Computed values

[optB88-vdW] Se₂Ta [P6₃/mmc], ultrathin sheet, 4 layers thick: DOS within ~0.2 eV of E_F = 0.829 states/eV per atom
[r²SCAN] Al4InP3Sb2 [Cm]: mean In–neighbor distance (4 nearest neighbors) = 2.575 Å, mean Al–neighbor distance (4 nearest neighbors) = 2.519 Å
[PBEsol] Cd₂Te₃Zn [Imm2]: unit-cell parameter a = 4.478 Å, unit-cell edge length b = 13.46 Å, lattice constant c = 6.367 Å, crystallographic density D_x = 5.823 g/cc, ⟨d_NN⟩ = 2.691 Å, shortest interatomic distance d_min = 2.627 Å
[HSE03] Cd2PCl [P3m1], (11-20) surface, 6.4 Å film: calculated direct band gap = 1.720 eV